At the DD-PBE0 on HSE06 geometries level, a P-for-N substitution in β-N4Si3 (space group P6_3/m, no. 176) (charge +1, spin 1/2, on the N site with 3 Si at a mean 1.73 Å, about C3h symmetry, nucleus: N with 3 Si at 1.76 Å, 2.78 Å from the atom with the most spin, mean of 2 alike) (remark: this charge is never the stable one) shows a ¹⁴N isotropic hyperfine coupling constant of 17.3 MHz, a dipolar hyperfine coupling T of ¹⁴N (A∥ = A_iso + 2T) of 6.11 MHz, an e²Qq/h (¹⁴N) of -1.69 MHz and a spin-up minus spin-down electron count in the atom's Voronoi cell of 0.116 electrons.